Computed values

LuHf2Pt3Sn2Bi (Imm2), (031)-oriented surface | DFT (r2SCAN) (remark: may be polar) | surface energy 1.58 J/m2
NiAlSi (P3m1), (01-12)-oriented surface, no spin | DFT (r2SCAN) | surface energy 1.77 J/m2
SrMgSbI (P3m1), (11-20)-oriented surface | DFT (r2SCAN) | surface energy 0.48 J/m2
LaPaNi2Si2 (P-3m1), (0001)-oriented surface, no spin | DFT (r2SCAN) (remark: perhaps lowered by a distortion) | surface energy 1.37 J/m2
zinc titanium nitride (ZnTiN2) (P-4m2), (100)-oriented surface | DFT (r2SCAN) (remark: may be polar) | surface energy 2.33 J/m2
Hf23TiO24N16 (Pmm2), (100)-oriented surface | DFT (r2SCAN) | surface energy 1.66 J/m2
CaCoSi2 (R-3m), (10-17)-oriented surface | DFT (r2SCAN) | surface energy 1.24 J/m2
K2Ca3Co8Ge8 (I4/mmm), (001)-oriented surface | r²SCAN+rVV10 | surface energy 0.16 J/m2
Nb6O (Fddd), (012)-oriented surface | DFT-PBEsol | surface energy 2.46 J/m2
TaAlSi (Fdd2), (110) surface | DFT (r2SCAN) | surface energy 2.08 J/m2
Hf2BN (P-6m2), (10-15)-oriented surface | DFT (r2SCAN) | surface energy 2.30 J/m2
Li3Ta6W2Ir8Al5Sn3 (R3m), (01-12) surface | DFT (r2SCAN) (remark: may be polar) | surface energy 2.39 J/m2
ZrCu4Zn (F-43m), (110)-oriented surface | DFT (r2SCAN) | surface energy 1.86 J/m2
Zr5Cd4SnB8 (P3m1), (0001) surface | DFT (r2SCAN) | surface energy 0.31 J/m2
cesium sulfide (Cs2S) (I4/mcm), (100)-oriented surface | r²SCAN+rVV10 | surface energy 0.22 J/m2
GdAu15Se16 (P2/m), (100)-oriented surface | r²SCAN+rVV10 | surface energy 0.24 J/m2